Simulation summary

With HSE, we obtain for a Mg–vacancy defect pair (Mg<sub>Si</sub>–V<sub>O</sub>) in α-quartz silicon(IV) oxide (space group P3<sub>2</sub>21, trigonal) (spin magnetic moments of 0 and 1 μB in charge states 0 and -1, respectively, metastable in charge state 0) (remark: it has rearranged away from the named sites; the carrier changes its orbital on the way; one vibration describes it poorly; such barriers missed their lab check, and real ones can be far lower) a Marcus barrier height for electron trapping at the defect with charge 0 of 0.09 eV, a classical hole capture barrier at charge -1 from the configuration coordinate diagram of 1.00 eV and a ΔE<sub>b</sub> for h⁺ capture (Marcus), initial charge state -1 of 0.23 eV.
Calculations on the reaction Rh(C2H4)2(acac)* + O* → Rh(CH3C(O)CHC(CH2)O)(C2H4)2* + OH* on Rh(100) (acac: acetylacetonate) with rev-vdW-DF2 yield a carbon-hydrogen distance in the activated complex (bond being broken) of 1.36 Å, a H-O bond length in the transition state (forming bond) of 1.33 Å, a magnitude of the TS imaginary frequency with the slab atoms held fixed of 1519 cm-1, a net charge on the adsorbate at the saddle point (Bader partitioning) of -1.06 e and a zero-point energy correction to the forward activation energy of -0.13 eV.
Calculations on the removal of one surface atom as H2O(g) on initially clean m-ZrO<sub>2</sub>(001) with 11.2 HBr/nm² adsorbed (rearranged structure) (1.07 nm² supercell) with HSE06//r²SCAN+rVV10 (remark: not checked against measurements; a rebuilt layer, which a real surface needn't reach; an upper bound) yield an energy cost of removal at the easiest site found, with any ligands abstracted from the surface of 1.12 eV.
With r²SCAN, we obtain for interstitial O near the SiO<sub>2</sub>/Si(001) interface (0.4 Å into Si, measured from interface 1, 2 Si bonds (q = +2), 2 Si bonds (q = -2)) (remark: one site in one model; one charge is only metastable; includes a wider rearrangement of the stack; its rebonding leaves an atom further out short of a bond; the defect moves or rebonds away from this site; the same calculation in HSE06 missed its lab check) an energy of the 0/-1 charge transition level above the valence-band maximum of silicon of 2.84 eV and an energy of the 0/-2 charge transition level above the valence-band maximum of silicon of 1.94 eV.
Calculations on Ir(EtCp)(CO)2 + OH → Ir(cyclo[C(CH<sub>2</sub>CH<sub>2</sub>)CHCHCHCH])(CO)<sub>2</sub> + H<sub>2</sub>O in the gas phase with transition-state theory with Eckart tunneling on PW6B95-D3(BJ)//ωB97X-D3(BJ) (remark: not checked against measurements) yield a log10 k at 100 °C (high-pressure limit, k in cm³ molecule⁻¹ s⁻¹) of -12.0, a log10 k at 200 °C (high-pressure limit, k in cm³ molecule⁻¹ s⁻¹) of -12.2, a log10 k at 300 °C (high-pressure limit, k in cm³ molecule⁻¹ s⁻¹) of -12.4 and a log10 k at 400 °C (high-pressure limit, k in cm³ molecule⁻¹ s⁻¹) of -12.5.
With RPBE//rev-vdW-DF2, we obtain for the reaction TiCp2(NH)* → TiCp2* + NH* on N/Ti-terminated TiN(100) a transition-state energy relative to the adsorbed reactant of 2.32 eV.
Calculations on C on O's site in rutile GeO2 (space group P42/mnm) with DD-RSH-CAM (remark: the host's gap may be too wide) yield a (2+/4+) charge transition level above the VBM of 2.88 eV, a (2+/4+) charge transition level below the CBM of 2.31 eV, a (0/2+) charge transition level above the VBM of 3.02 eV and a (0/2+) charge transition level below the CBM of 2.17 eV.
Calculations on cleavage on the (111) plane of HfC (space group Fm-3m) (with a stepped cut in a cell of 6.56 × 6.56 Å at 60°) with PBEsol on rescaled r²SCAN geometries (remark: not checked against measurements; may be of another magnetic state; may depend on the slab's thickness) yield a relaxed cleavage energy (sum over both faces, most stable structure found in r2SCAN) of 6.75 J m-2.
Calculations on an O atom (bonded to 1 Ga and 2 Zn; 2.93 Å from the defect) at interstitial H (charge -1; as a hydroxyl; nearest metals Zn at 2.4 Å, Zn at 2.5 Å, Zn at 2.5 Å, Zn at 2.8 Å and Zn at 3.1 Å) in amorphous Ga-Zn oxide (Ga:Zn = 1:5) with r²SCAN (remark: such values missed their lab check; a learned potential made the glass; it may ionize in a larger cell; metals trap two of the electrons, and in HSE06 such forms are almost never as stable as charge +1; the sign means little, as η is near 1) yield a C_Q (e²qQ/h) of ¹⁷O of 3.86 MHz and a quadrupolar asymmetry of 0.97.
With RPBE//rev-vdW-DF2, we obtain for the reaction AlH(iPr-amd)* → AlH* + iPr-amd* on Co(0001) (iPr-amd: N,N'-diisopropylacetamidinate) (remark: this method puts whole depositions too far uphill) a ΔE<sub>rxn</sub> (species adsorbed separately) of -0.26 eV.
Calculations on ZnO:Sc (P6₃mc) with [Sc] = 5.9×10²⁰ cm⁻³ (1.39% of Zn sites) (neutral dopants in a periodic supercell, undoped r2SCAN lattice parameters, without SOC) with r²SCAN (remark: not checked against measurements) yield an electron Fermi energy referenced to the conduction band edge of 0.854 eV.
With HISS, we obtain for B-site vanadium in c-boron nitride (spin state with total moment 1 μB for defect charge +1 and 2 μB for defect charge 0) (remark: this method missed its lab check) a (0/+) charge transition level above the VBM of 2.06 eV and a (0/+) charge transition level below the CBM of 4.59 eV.
With rev-vdW-DF2, we obtain for SiCl<sub>3</sub>I* → SiCl<sub>3</sub>* + I* on the Si-terminated Mo<sub>5</sub>Si<sub>3</sub>(110) surface a silicon-iodine distance in the activated complex (bond being broken) of 2.77 Å, a magnitude of the TS imaginary frequency with the slab atoms held fixed of 57 cm-1, a net charge on the adsorbate at the saddle point (Bader partitioning) of -0.29 e and a zero-point energy correction to the forward activation energy of -0.02 eV.
Calculations on a Zn atom (bonded to 5 O at 1.92 to 2.27 Å) in a-In-Zn-O (cation ratio In:Zn = 2:1) (defect-free, melt-quenched sample 4) with LAK on r²SCAN geometries (remark: such values missed their lab check; a learned potential made the glass) yield a ⁶⁷Zn C_Q of -25.4 MHz.
Calculations on tetragonal (P42/nmc) Hf0.5Zr0.5O2 with Al on 6.25% of the cation sites and H on 3.12% of the anion sites (stress-free, one quasi-random Hf15Zr15Al2O62H2 cell) with r²SCAN+rVV10 (remark: this method missed its lab check; the tetragonal cell is distorted, and is tetragonal only on average; the cell is held, and may deform if free; linear only in small fields; functionals disagree widely) yield a mean static relative permittivity at constant strain of 42.9, a lowest principal static κ at fixed strain of 17.7, a middle eigenvalue of the static dielectric tensor at fixed strain of 33.3 and a highest principal component of the static clamped-strain permittivity of 77.8.
With HSE, we obtain for an O vacancy with added N near the interface of amorphous La2O3 on amorphous SiO2 (0.5 Å into the amorphous La2O3 from interface 1) (remark: one site in one model; a metastable level; this method missed its lab check) an E<sub>t</sub> − E<sub>v</sub> (+1/0), a-La<sub>2</sub>O<sub>3</sub> of 2.35 eV and an E<sub>t</sub> − E<sub>v</sub> (0/-1), a-La<sub>2</sub>O<sub>3</sub> of 1.65 eV.
With rev-vdW-DF2, we obtain for an ordered monolayer of the amine C10H6F17N (R-NH2 → RNH2*, R = 1H,1H,2H,2H-perfluorodecyl) on Ir(111) (clean surface) (3.14 molecules/nm², 2 per cell) (remark: this kind of calculation missed its lab check; such tilts were far too large) an average tail tilt angle from the surface normal of 37.5 degrees.
With RPBE//rev-vdW-DF2, we obtain for the dissociation of adsorbed HCOOH into HCOO* and H* on Ru(0001) bearing 1.3 1,5-cyclooctadiene per nm² (1.59 nm² cell, cod: 1,5-cyclooctadiene) a transition-state energy relative to the adsorbed reactant of 0.24 eV and an E<sub>a</sub> of the reverse step, with the products adsorbed apart as the reference of 1.24 eV.
With r²SCAN, we obtain for a Ga atom (with a share of the trapped electrons; neighbours O at 1.85, 1.91 and 1.98 Å; nearest metal Ga at 2.44 Å; 4.99 Å from the defect) at interstitial H (charge -1; as a hydroxyl; nearest metals Ga at 2.6 Å, Ga at 2.6 Å, Ga at 2.7 Å, Ga at 2.8 Å and Ga at 3.0 Å) in amorphous In-Ga oxide (In:Ga = 1:5) (remark: such values missed their lab check; a learned potential made the glass; metals trap two of the electrons, and in HSE06 such forms are almost never as stable as charge +1; includes a lasting rearrangement of the glass) a ⁷¹Ga quadrupolar coupling constant C_Q of -30.5 MHz and a quadrupolar asymmetry of 0.65.
With PBEsol on r²SCAN geometries, we obtain for manganese interstitial in amorphous Si<sub>2</sub>N<sub>2</sub>O (mean over the most stable site of each cell) (remark: not checked against measurements; a learned potential made the glass; the guest binds to a flaw of the glass in some cells) a (+/2+) charge transition level above the VBM of 0.90 eV.
With ωB97M-V//ωB97X-D3(BJ), we obtain for the gas-phase protolysis Rh(MeCp)(chd) + HI → Rh(chd)I + MeCpH (MeCpH: 1-methylcyclopentadiene, chd: 1,3-cyclohexadiene) a quantum tunnelling correction factor at 100 °C from the Eckart model for the highest transition state of 1, a quantum tunnelling correction factor at 200 °C from the Eckart model for the highest transition state of 1, a quantum tunnelling correction factor at 300 °C from the Eckart model for the highest transition state of 1 and a quantum tunnelling correction factor at 400 °C from the Eckart model for the highest transition state of 1.
With r²SCAN, we obtain for O_i at the Si-terminated core of the 90° Shockley partial of a basal-plane dislocation in hexagonal carborundum (SiC) (space group P6<sub>3</sub>mc, hexagonal) (4H polytype, Burgers vector 1/3⟨1-100⟩, line along ⟨11-20⟩, glide plane (0001), core structure: glide set, with the single-period reconstruction, one defect per 12.3 Å of line) a d<sub>min</sub>(O–X) in bulk, X = any neighboring atom, charge state 0 of 1.41 Å, a Löwdin charge of O in the bulk, charge state 0 of -0.57 e and a bulk defect relaxation volume (q = 0) of 10.0 Å^3.
Calculations on rock-salt MgO with 1 Al for Mg and 1 N for O in 16 formula units (lowest arrangement found, stress-free, space group I4mm, pseudocubic axes a ≤ b ≤ c) with GGA-PBEsol (remark: not checked against measurements; includes local shifts around the defects) yield an average Mg polar off-centering along a of 0.009 Å, a mean Mg polar displacement ⟨u<sub>b</sub>⟩ of 0.000 Å, a mean Mg polar displacement along the c axis of 0.000 Å and an ionic polarisation (point-charge model, formal valences) of 0.5 μC/cm2.
With DD-PBE0 on HSE06 geometries, we obtain for a C–Ga defect pair (C<sub>N</sub>–Ga<sub>Al</sub>) in wurtzite aluminium nitride (charge 0, spin 1/2, about C1 symmetry, nucleus: Al with 3 N at 1.88 to 1.91 Å and 1 C at 1.94 Å, 1.94 Å from the atom with the most spin) a ²⁷Al C<sub>Q</sub> of 4.23 MHz and a ∫(ρ↑ − ρ↓) dV over the atom's Voronoi cell of 0.011 electrons.
With optB88-vdW, we obtain for hexagonal tungsten(IV) sulfide (WS<sub>2</sub>) (space group P6<sub>3</sub>/mmc, hexagonal) (polytype 2H, shear plane (10-10), shear direction [-12-10], other σ<sub>ij</sub> = 0) (remark: not checked against measurements; in r2SCAN+rVV10 an instability sets in before the peak) a γ<sub>eng</sub> at τ<sub>peak</sub> of 21 %.
With r²SCAN on r²SCAN+rVV10 geometries, we obtain for a surface Sn atom (bonded to 5 O, and to Cl of the adsorbate; 1.3 Å below the adsorbate-free surface's top heavy atom) beside reacted SiMe3Cl (split into C3H9Si (on O) and Cl (on Sn)) on SnO<sub>2</sub>(110) (rutile, clean surface) (θ = 0.78 nm⁻²) (remark: other products may be lower; less sure, as electrons probably drifted into a level that the hole pulls down) a Bader charge on core-ionised Sn, counting the hole's positive charge of 2.74 e.
With GGA-PBEsol, we obtain for rutile TiO2 with 1 La for Ti and 1 Sb for Ti in 16 formula units (lowest arrangement found, stress-free, space group P1, the ideal rutile cell's axes a ≤ b, single domain at 0 K and fixed strain) (remark: the same calculation in r2SCAN+rVV10 missed its lab check; the rutile cell is partly reconstructed; the rutile cell can't hold a distortion that may lower it; seems to include a switch that may be irreversible; the cell is polar, so this may be a frozen ferroelectric's response; undoped rutile TiO2 comes out much too soft) a large-signal permittivity along c over ±1 MV/cm of 248, a field-induced polarisation along c at 1 MV/cm, stiffer sense of 11.20 μC/cm2, a dielectric energy density at 1 MV/cm along the stiffer of the ±c directions of 5.44 J/cm³, a polarization change ΔP from 0 to 1 MV/cm along the softer of the ±c directions of 32.61 μC/cm2 and a c-axis energy storage density (ESD) at 1 MV/cm for the softer polarity of 5.76 J/cm³.
With r²SCAN with HSE06 band edges, we obtain for Re on Ca's site in CaF2 (space group Fm-3m) (in the growth that favours it most, with chemical potentials relative to the elements of 0 eV for Re and -6.83 eV for Ca) (remark: not checked against measurements) a defect formation energy of the +2 charge state for E<sub>F</sub> at the valence band edge of -6.43 eV, a defect formation energy of the +1 charge state for E<sub>F</sub> at the valence band edge of -2.01 eV, a defect formation energy of the 0 charge state for E<sub>F</sub> at the valence band edge of 4.77 eV, a defect formation energy of the -1 charge state for E<sub>F</sub> at the valence band edge of 11.97 eV, a defect formation energy of the -2 charge state for E<sub>F</sub> at the valence band edge of 19.50 eV and a midgap formation energy of 2.71 eV.
With G0W0@ωB97X-D3(BJ)//ωB97X-D3(BJ), we obtain for gaseous [GaI3]2 (name: gallium triiodide dimer) a binding energy of occupied level 1, counted from the highest, with levels of like energy grouped of 9.5 eV.
Calculations on the gas-phase protolysis Sn(CH3O)Cl3 + CH3OH → Sn(CH3O)2Cl2 + HCl with r²SCAN-D4//ωB97X-D3(BJ) yield a ΔH<sub>r</sub>(T = 298 K) of 51.9 kJ/mol.
Calculations on a Ti–H defect pair (Ti<sub>Hf</sub>–H<sub>i</sub>) in orthorhombic hafnium(IV) oxide (HfO<sub>2</sub>) (space group Pca2<sub>1</sub>, orthorhombic) (charge -3, spin 1, about C1 symmetry, nucleus: O with 3 Hf at 2.11 to 2.18 Å and 1 Ti at 2.18 Å, 2.18 Å from the atom with the most spin) with HSE (remark: the electron may be partly the host's own) yield a smallest-magnitude principal value of the ¹⁷O hyperfine tensor of 1.48 MHz, an intermediate-magnitude principal value of the ¹⁷O hyperfine tensor of 2.20 MHz, a principal component of A(¹⁷O) with the largest absolute value of 3.39 MHz and a core contribution to the ¹⁷O Fermi contact term of 0.26 MHz.
With LAK on r²SCAN geometries, we obtain for an In atom (with a share of the trapped electrons; neighbours O at 2.17, 2.22, 2.26, 2.29 and 2.34 Å; nearest metal In at 2.86 Å; 1.82 Å from the defect) at an O vacancy with one H 2.8 Å away (charge -1; as H on metal; the missing O was bonded to 3 In; the metals nearest to the vacant site are In at 1.6 Å, In at 1.8 Å, In at 2.3 Å, In at 3.2 Å and Ga at 3.6 Å) in amorphous In-Ga-Zn-O (In:Ga:Zn = 3:1:1) (remark: such values missed their lab check, which had only other elements; a learned potential made the glass; it may ionize in a larger cell; metals trap two of the electrons, and in HSE06 such forms are almost never as stable as charge +1) a C_Q (e²qQ/h) of ¹¹⁵In of 187 MHz and a quadrupolar asymmetry of 0.49.